Computed values

Crystal; Space group; Functional; Remark; net magnetization [μB per atom]
Er₃NiSi₅; P6̄2m; r2SCAN; 4f moments left out; 0.00
Li2Mn4CdP4; P222; r2SCAN; -; 0.00
CuHgSBr; Pmma; PBE; -; 0.00
NiB₂O₄ (nickel metaborate); C2/c; PBE+U; -; 0.00
Li₈Sr₂Ga₉; R3̄m; r2SCAN; -; 0.00
PSCl3; P63mc; r2SCAN+D4; -; 0.00
LiBaLaWO₆; P2₁; HSE06; -; 0.00
ScV3O6; P1; r2SCAN+U; -; 0.00
Y8As3I8; R-3m; PBE; -; 0.00
Ba₂Pa₂O₇; R3̄m; r2SCAN; -; 0.00
Ca₃Cu₄Si; Cmcm; r2SCAN; -; 0.00
EuB2O4; C2/c; r2SCAN; the magnetic order is undecided; 1.00
MnFeSe₂; R3m; r2SCAN; -; 0.00
CuFeS₄; P2₁/c; r2SCAN; -; 0.09
Ca₂FeRuB₂; P4̄m2; r2SCAN+rVV10; -; 0.33
magnesium metasilicate post-perovskite; Cmcm; HSE06; -; 0.00
Hg₂SiO₄; I4̄2d; HSE06; -; 0.00
SeBrCl₃; I4̄3m; r2SCAN+D4; -; 0.00
BiIrTe; Pmn2₁; r2SCAN; -; 0.00
K₂CrF₄; P2₁/c; r2SCAN+U+rVV10; the magnetic order is undecided; 0.57
CoPO₄·H₂O; C2/c; r2SCAN+U; -; 0.00
K₅NiGe₂O₈; Cc; r2SCAN+U; the magnetic order is undecided; 0.06
SeO₂ (selenium dioxide); P1; r2SCAN+rVV10; -; 0.00
Na₂PtC₂; P3̄m1; r2SCAN; -; 0.00
VCo₅Pt₂; Pmmn; r2SCAN; -; 0.93
Li₆BeF₈; Fm3̄m; HSE06; -; 0.00
KOH·3H2O; Cmm2; r2SCAN+rVV10; -; 0.00
Ru3Al2B2; Cmmm; r2SCAN; -; 0.00
Sc₃Ni₂Si; Fd3̄m; r2SCAN; -; 0.08
W₇Os₃B₂C₆; P3m1; r2SCAN; -; 0.00
K₂Pd₃S₄; Fddd; r2SCAN; -; 0.00
K₂Pt₃S₄; Fmmm; HSE06; -; 0.00